| compound | symmetry | theory | result |
|---|---|---|---|
| Ca2MnAlS5 | Cmc21 | r2SCAN | average Bader volume per Ca atom 13.7 Å3; average Bader volume per Mn atom 10.7 Å3; average Bader volume per Al atom 5.0 Å3; average Bader volume per S atom 28.8 Å3 |
| Sr2IrPtSn4 | Amm2 | r2SCAN | average Bader volume per Sr atom 19.6 Å3; average Bader volume per Ir atom 26.6 Å3; average Bader volume per Pt atom 26.8 Å3; average Bader volume per Sn atom 26.4 Å3 |
| PuSbTe | P4/nmm | r²SCAN+rVV10 | average Bader volume per Pu atom 21.9 Å3; average Bader volume per Sb atom 28.8 Å3; average Bader volume per Te atom 35.3 Å3 |
| Li3In2(PO4)3 | P2_1/c | r2SCAN | average Bader volume per Li atom 3.2 Å3; average Bader volume per In atom 11.5 Å3; average Bader volume per P atom 2.8 Å3; average Bader volume per O atom 15.9 Å3 |